Calculated properties

rev-vdW-DF2 gives an ordered monolayer of C6H6O (R-OH → RO* + H*, R = phenyl, H* on a surface anion) on bare MgO(100) (3.25 molecules per nm², 2 per cell) (remark: not checked against measurements; protons moved, so the layer isn't quite the equation's product) a reaction energy per molecule relative to the uncoated surface and gas-phase molecules (negative = favorable) of -1.16 eV and a ΔE_rxn per unit area (vs uncoated surface + gas, negative if exothermic) of -3.8 eV/nm². r2SCAN molecular dynamics gives the recoil ejection of TiO from the surface of O-modified TiN(100) (N → 2 O, 5.6 per nm²), initially bare (outward-normal kick to the whole TiO group incl. shared ligands, 3 Ti-N, 2 Ti-O and 1 O-Ti bonds to the surface, Ti 1.77 Å below the highest atom, 0.71 nm² cell, 0 K, one trajectory, 13.95 eV recoil) a force on the TiO group directed back towards the surface at 8.33 fs of 4.35 eV/Å, a force on the TiO group directed back towards the surface at 17.35 fs of 4.96 eV/Å, a force on the TiO group directed back towards the surface at 27.28 fs of 4.06 eV/Å, a force on the TiO group directed back towards the surface at 38.16 fs of 2.63 eV/Å, a force on the TiO group directed back towards the surface at 49.65 fs of 1.50 eV/Å and a force on the TiO group directed back towards the surface at 62.89 fs of 1.05 eV/Å. rev-vdW-DF2 gives Al(N(CH3)2)2Cl adsorbed on Al/Cu-terminated θ-CuAl2(101) (remark: this method missed its lab check on binding energies) a harmonic Gibbs free energy of adsorption at 10 Pa and 200 °C of -0.90 eV, a harmonic Gibbs free energy of adsorption at 10 Pa and 300 °C of -0.59 eV and a harmonic Gibbs free energy of adsorption at 10 Pa and 400 °C of -0.28 eV. r2SCAN + transition-state theory with a kT/h prefactor gives an O vacancy near the interface of Al2SiO5 on GaN(0001) (2.4 Å into the amorphous Al2SiO5 from interface 1, the Ga face, (0001), of GaN against Al2SiO5, total charge +1, reaction: among the atoms of Si-H-Si, a step that breaks O-Al, O-Si, O-Al and Si-H and forms O-H, Al-O and Si-Si) (remark: one path at one site in one model; a more direct path may be much lower; the products have a lower arrangement; not checked against measurements) a log10 k_−1 (k_−1 in s⁻¹, reverse step, ZPE-corrected) at 125 °C of -8.4 and a log10 k_−1 (k_−1 in s⁻¹, reverse step, ZPE-corrected) at 400 °C of 0.5. rev-vdW-DF2 predicts that atomic B on the Al-terminated γ-TiAl(110) surface (indices of the four-atom cell, 1.5 B atoms/nm², most stable site) (remark: this method missed its lab check on pure metals) has an adsorption energy of B relative to gas-phase BH₃ − 3/2 H₂ (negative = exothermic) of -0.37 eV. HSE06 hybrid DFT predicts that a germanium substitutional on silicon complexed with a potassium interstitial defect (Ge_Si–Kᵢ) in alpha-quartz silica (space group No. 154) (charge 0, spin 1/2, about C1 symmetry, nucleus: O with 2 Si at 1.60 to 1.63 Å, 4.32 Å from the atom with the most spin) (remark: this charge is never the stable one) has a l = 1 component of the spin population in the atom's PAW sphere of 0.007 electrons. harmonic transition-state theory on optB88-vdW//rev-vdW-DF2 gives the loss of one O atom from adsorbed CF₂O to the Rh(100) surface, leaving CF₂* and O* (remark: the same calculation in rev-vdW-DF2 missed its lab check on barriers) a log10 of the rate constant of the forward reaction in s⁻¹ at 200 °C of 4.0, a log10 of the rate constant of the forward reaction in s⁻¹ at 300 °C of 5.6, a log10 of the rate constant of the forward reaction in s⁻¹ at 400 °C of 6.8, a log10 of the reverse rate coefficient in s⁻¹ per surface site at 300 °C, for unit coverages of the reacting species of 3.6 and a base-10 logarithm of the reactive sticking coefficient at 300 °C of -4.8. HSE06 hybrid DFT predicts that an O vacancy in the near-interface region of SiO₂ on polar-face Al₀.₂₅Ga₀.₇₅N (interface 1, a-SiO₂ on the metal face of Al₀.₂₅Ga₀.₇₅N(0001), 2.6 Å into the SiO₂, site coordinated by 2 Si) (remark: one site in one model; this method missed its lab check) has an isotropic Si-29 hyperfine coupling constant of the atom with the largest spin density, charge state +1 of -267.4 MHz. r2SCAN meta-GGA gives Mo on the Ni sublattice at the Σ9 (221)[11̄0] symmetric tilt GB of CsCl-ordered NiAl (solute at its minimum-energy site, area per solute 0.74 nm²) a d_min(Mo-Ni) at the Mo solute of 2.55 angstrom, a d_min(Mo-Al) at the Mo solute of 2.56 angstrom, a net atomic charge of the Mo solute (Bader) of -1.99 e, an atomic magnetic moment of the Mo solute, Hirshfeld partitioning of 0.00 μB and a volume of the Voronoi polyhedron around the Mo solute of 12.9 Å³. r2SCAN meta-GGA gives a (210)-oriented molybdenum surface (space group No. 229) (15.5 Å thick slab, stepped cut, 3.15 × 14.09 Å surface cell, topmost Mo atom) (remark: r2SCAN probably overstates the clean faces' magnetism) a Bader charge of -0.12 e and a minimum Mo-Mo distance of 2.54 angstrom. HSE06 on r2SCAN geometries predicts that a Ga atom (bonded to 4 O; 3.45 Å from the defect) at interstitial H (charge -1; as a hydroxyl; nearest metals Zn at 2.2 Å, Zn at 2.3 Å, Zn at 2.3 Å, Zn at 2.4 Å and Zn at 2.5 Å) in amorphous gallium zinc oxide with an atomic Ga:Zn ratio of 1:5 (remark: such values missed their lab check; a learned potential made the glass; it may ionize in a larger cell; metals trap two of the electrons, and in HSE06 such forms are almost never as stable as charge +1) has a ⁷¹Ga quadrupole coupling C_Q (eQV_zz/h) of -18.9 MHz. r2SCAN meta-GGA predicts that the V_Mo–Br complex in trimolybdenum silicide (space group No. 223) (Br coordination: 6 Mo + 3 Si, incl. E_f(V_Mo) vs. elemental Mo, Br source: HBr, H₂ released) (remark: not checked against measurements) has a dissolution energy neglecting zero-point vibrations of 5.59 eV and a ZPE-corrected solution energy of 5.60 eV. HSE06//r2SCAN+rVV10 gives the reaction HF(g) → HF(surface, split or whole) on Si(100) 2×1 with both atoms of every dimer bearing one H, after 3.4 HF per nm² have adsorbed (lateral cell area of 1.18 nm²) (remark: r2SCAN+rVV10 missed its lab check on metals; a rebuilt layer, which a real surface needn't reach) an interval-averaged reaction energy (coverage from 2.5/nm² to the current coverage) of -0.96 eV. r2SCAN molecular dynamics predicts that a recoiling O atom in InGaZnO4 (layered, Ga/Zn-ordered structure, axes b < a < c, bonded to 2 Ga and 2 Zn, 182-atom cell at 0 K, kicked along [0.54 1 0.46], 52° from pointing at a bonded neighbour, on a line that passes 1.1 Å from the In atom 4.6 Å ahead) (remark: this method missed its lab check in oxides; may be off, as a trajectory didn't conserve energy well; may depend on the k-points and the cell's size) has a threshold displacement energy for any permanent damage of 13.7 eV and a displacement threshold Td for generating any Frenkel pair of 13.7 eV. HSE06 (relaxed in HSE06) gives H interstitial in amorphous In-Sn-O (In:Sn = 5:1) (site-averaged) (remark: a learned potential made the glass; not checked against measurements; the RPA puts such levels lower in energy) an E_CBM − ε(+1/-1) (hydride only for q = -1) of -1.46 eV. DD-PBE0 on HSE06 geometries predicts that a calcium substitutional on aluminum complexed with a magnesium substitutional on aluminum (Ca_Al–Mg_Al) in wurtzite aluminum nitride (charge +1, spin 3/2, about Cs symmetry, nucleus: Ca with 5 N at 2.20 to 2.75 Å, part of the defect, 2.2 Å from the atom with the most spin) (remark: a state with opposed spins is lower; the ground state is unsure) has a ⁴³Ca quadrupolar coupling constant CQ of 3.94 MHz and a local spin population from Voronoi analysis of 0.141 electrons. DD-PBE0 on HSE06 geometries predicts that N on O's site next to Y on Ge's site in α-quartz GeO2 (space group P3121) (charge +1, spin 1/2, about C1 symmetry, nucleus: O with 2 Ge at 1.79 to 1.81 Å and 1 Y at 2.81 Å, 2.85 Å from the atom with the most spin) (remark: a lower, rearranged state exists) has an isotropic ¹⁷O hyperfine constant A_iso of 3.75 MHz, an anisotropic ¹⁷O hyperfine coupling constant b (A∥ = a + 2b) of -0.55 MHz, a ¹⁷O NQCC of -9.31 MHz and a local spin population from Voronoi analysis of 0.001 electrons. rev-vdW-DF2 gives an ordered monolayer of the thiol C10H5F17S (R-SH → RS* + ½ H2, R = 1H,1H,2H,2H-perfluorodecyl) on bare (001) face of tetragonal W₂N adopting the β-Mo₂N structure (packing density 2.73 molecules/nm², 1 per supercell) (remark: this kind of calculation missed its lab check) a coating thickness t (highest atom of the surface before coating to highest atom of the monolayer, H ignored) of 11.8 angstrom. B3LYP-D4/C-PCM predicts that the aqueous-phase hydrolysis of the Ga-N linkage by water in the GaCl₂(H₂O)-NHGa(OH)₂(H₂O) cluster representing GaN (model with 3 extra explicit waters, bond hydrolysis in pure water) (remark: this method missed its lab check; the metal has fewer neighbors than in many solids, so may react far more easily than its film; the metal may hold too few waters; ωB97M-V's barriers on metals are below measured ones; forms with a further bridge, which can be much lower, were left out) has a rise in G at 25 °C evaluated between the same two points as the ωB97M-V barrier of 42.9 kJ/mol. DFT (PBEsol) gives W at the coincidence interface of Ir(111) with N-terminated WC-type TaN(0001) (one solute atom per 1.02 nm², matched at 16:13 surface cells, rotated by 13.9°, TaN strained by 2.7% and 2.7%) (remark: the same calculation in r2SCAN missed its lab check; an idealized interface, with no sites tried inside the TaN; the fracture surfaces are metastable) a Rice-Wang change in cleavage work per impurity atom (negative when embrittling), impurity left on the Ir side of the cleaved interface of 0.00 eV. one-shot HSE06 on r2SCAN+rVV10 orbitals and geometries predicts that a free-standing (111) slab of polar orthorhombic (Pca21) Hf₀.₅Zr₀.₅O₂ with 10 cation layers (polar axis: c, ordering: alternate Hf and Zr planes, adsorbates per 45 Å²: 1 OH⁻ on positive face, 1 H⁺ on negative face) (remark: this method missed its lab check; sensitive to the arrangement of H; the k-mesh can miss a band edge) has an IP (bulk VBM, P⁺ surface) of 7.91 eV and an ionization energy (IE) from the bulk VBM at the face with negative polarization charge of 6.97 eV. DD-RSH-CAM predicts that a niobium substitutional on antimony (Nb_Sb) in BiSbTe₃ (space group No. 10) (chemically ordered alloy) (remark: an unsure finite-size correction; spin-orbit coupling matters here, and is left out; less sure for a partly filled d or f shell; a charge may not be stable; this method missed its lab check) has a (2+/+) CTL above the VBM of 0.01 eV, a (2+/+) CTL below the CBM of 0.46 eV, a (+/0) CTL above the VBM of 0.15 eV, a (+/0) CTL below the CBM of 0.32 eV, a (0/-) CTL above the VBM of 0.41 eV and a (0/-) CTL below the CBM of 0.06 eV. HSE06 on r2SCAN geometries gives a Zn atom (bonded to 6 O; 3.59 Å from the defect) at interstitial H (charge -1; as a hydroxyl; nearest metals Ga at 2.4 Å, Ga at 2.6 Å, Ga at 2.8 Å, Ga at 2.9 Å and Ga at 3.1 Å) in amorphous gallium zinc oxide with an atomic Ga:Zn ratio of 2:1 (remark: such values missed their lab check; a learned potential made the glass; metals trap two of the electrons) a nuclear quadrupole coupling constant C_Q of ⁶⁷Zn of -15.0 MHz. TASK predicts that Ga_As near the interface of pseudomorphic In₀.₅Ga₀.₅As on InP(001) (in the In₀.₅Ga₀.₅As, 9.6 Å away from interface 2, site bonded to 2 gallium and 2 indium atoms) (remark: one site in one model; the same calculation in HSE06 missed its lab check) has a thermodynamic charge transition level ε(0/-1) referenced to the In₀.₅Ga₀.₅As valence band maximum of 0.35 eV and a thermodynamic charge transition level ε(-1/-2) referenced to the In₀.₅Ga₀.₅As valence band maximum of 0.75 eV. binary-encounter-Bethe (BEB) theory on Hartree-Fock orbitals with an ωB97M-V threshold predicts that gaseous SiMe3(OiPr) (name: isopropoxytrimethylsilane) (remark: this method missed its lab check) has a peak total electron-impact ionisation cross-section of 20.8 Å². LAK on r2SCAN+rVV10 geometries predicts that 2H-MoSe2 (P63/mmc) with Te on 1% of the Se sites (3.2×10²⁰ cm⁻³) (bulk layered crystal, periodic array of neutral dopants, at the undoped r2SCAN+rVV10 lattice, no spin-orbit coupling) (remark: not checked against measurements) has a free carriers per dopant in the host bands of 0.00. r2SCAN meta-GGA gives a lithium interstitial defect (Liᵢ) in diamond (carbon) (charge-neutral, 1 unpaired spin) a nearest-neighbor Li–C distance of 1.62 angstrom, a bond-stretching force constant k between Li and its nearest C neighbor of 17.0 eV/Å², a Li–C distance to the 2nd nearest C atom of 1.64 angstrom, a k_stretch(Li–C) for the 2nd closest C atom to Li of 16.3 eV/Å², a distance from Li to each of its 3rd to 4th closest C neighbors of 1.69 angstrom and a k_stretch(Li–C) for the 3rd–4th nearest C of 12.7 eV/Å². r2SCAN+rVV10 gives the band of the symmetric C-H stretch of CH3 bonded to Si (3 modes per cell) at the reacting site before the step O-SiMe3* + ZnEt2 → O-ZnEt* + SiMe3Et (earlier: SiMe3(NMe2) binds at O-H and loses NMe2 as HNMe2) on hydroxylated α-Al2O3(0001), with 15.3 bridging OH per nm² (1.4 nm² cell) (remark: such values missed their lab check in r2SCAN+rVV10) a harmonic freq. (intensity-weighted avg.) of 2998 cm⁻¹, an anharmonic frequency (Morse estimate) of 2870 cm⁻¹ and a ν̃_harm with H replaced by ²H of 2154 cm⁻¹. HSE06 hybrid DFT gives a beryllium substitutional on boron complexed with a missing nitrogen atom (Be_B–V_N) in h-boron nitride (space group No. 194) (at the measured lattice, charge -1, spin 1/2, about C2v symmetry, nucleus: B with 2 N at 1.47 to 1.52 Å, with the most spin, mean of 2 alike) a CQ(¹¹B) of 1.89 MHz, an asymmetry parameter η of 0.66, a local spin population from Voronoi analysis of 0.292 electrons, a net s-electron spin within the atom's projector augmented-wave sphere of 0.008 electrons and a l = 1 component of the spin population in the atom's PAW sphere of 0.121 electrons. r2SCAN meta-GGA gives an α-In2Se3-type monolayer of In2SeTe2 (Te-In-Se-In-Te from the bottom) (in a form with sixfold metals and the middle anion centred (AbCaB), on the polar form's lattice) (remark: not checked against measurements) a total energy referenced to the polar state of 419.43 meV per 5-atom cell. rev-vdW-DF2//r2SCAN+rVV10 predicts that the ligand transfer F* + HI → I* + HF, which hands I to a top Sc atom (originally bonded to 5 F) on ScF3(100) at its fivefold site (1.62 nm² cell) (remark: r2SCAN+rVV10 missed its lab check on barriers; a barrierless path may exist; a higher saddle may lie on the way; the saddle covers only a later part of the step; the saddle may be that of another motion) has an ETS − EIS of 0.69 eV and a transition-state energy relative to the separated reactants of 0.01 eV. PBEsol on rescaled r2SCAN geometries predicts that the V_Si–Br complex in cobalt monosilicide (space group No. 198) (remark: not checked against measurements; the small cell strains the interstitial, raising its energy) has a log10 of the vacancy-to-host-atom ratio at which half of the bromine is trapped at 100 °C of -113.4, a log10 of the vacancy-to-host-atom ratio at which half of the bromine is trapped at 400 °C of -62.9 and a log10 of the vacancy-to-host-atom ratio at which half of the bromine is trapped at 800 °C of -39.5.